hybrid DFT (HSE06) gives Pt on Si's site in 4H-SiC in P63mc (4H polytype, charge 0, spin 1, on the hexagonal site of Si, about Cs symmetry, nucleus: C with 3 Si at 1.85 to 1.86 Å and 1 Pt at 2.09 Å, 2.09 Å from the atom with the most spin) (remark: the ground state is unsure) a ¹³C Fermi contact term a of 23.9 MHz, an anisotropic ¹³C HFC A_aniso (A∥ = A_iso + 2A_aniso) of 10.6 MHz, a net unpaired spin inside the atomic Voronoi polyhedron of 0.260 electrons, a site-projected net spin of s character (PAW sphere) of 0.011 electrons and a l = 1 component of the spin population in the atom's PAW sphere of 0.126 electrons.
PBEsol on HSE06 geometries predicts that the Mg_C–N_C center in diamond (C) (charge 0, spin 1/2, about Cs symmetry, nucleus: C with 3 C at 1.48 to 1.49 Å and 1 Mg at 1.87 Å, with the most spin) (remark: not a gapped ground state in this method) has a ¹³C Fermi contact term a of 31.0 MHz, an anisotropic ¹³C HFC A_aniso (A∥ = A_iso + 2A_aniso) of 40.4 MHz and a net unpaired spin inside the atomic Voronoi polyhedron of 0.326 electrons.